Calculated properties

With PBE+D3(BJ), we obtain for Mo2SeTe3 in P3m1 (+1.5% biaxial strain in the (0001) plane) a mean atomic volume of 23.5 Å³ per atom.